Calculated properties

trigonal Al3PtTa2 (#156); BLYP; formation energy -0.3 eV/atom
trigonal Mg2SeTe (#156); HSE (remark: doubtful: it includes the strain energy of another functional's geometry); formation energy -1.2 eV/atom
CaAu2Al (R-3m); PET-OMAD-S (machine-learned potential); formation energy -0.6 eV/atom
rhombohedral In8P7As (#160); r²SCAN; formation energy -0.4 eV/atom
Ba6CoNi2Ge3 (Cm); BEEF-vdW (remark: doubtful: it includes the strain energy of another functional's geometry); formation energy -0.3 eV/atom
WRu2Li (Fm-3m); revTPSS; formation energy 0.0 eV/atom
rhombohedral Ga3In2As2Sb3 (#160); SevenNet-0 (machine-learned potential); formation energy -0.2 eV/atom
Cs2NaAsBr6 (Fm-3m); WC; formation energy -1.6 eV/atom